Computed values

Compound; Space group; System; Functional; Remark; Electron effective mass [m₀]
LiScI4; C2/m, no. 12; isolated sheet, 1-layer; rVV10; doubtful; 0.82
ScGaAlP3; C222, no. 21; -; DFT (PBEsol); -; 0.51